Simulation summary

As1 Te2 Tl1 (R-3m); r2SCAN+rVV10; shear modulus 24 GPa; Young's modulus 59 GPa
Ca1 S4 Sc2 (Cmcm); r²SCAN; shear modulus 42.8 GPa; Young's modulus 109 GPa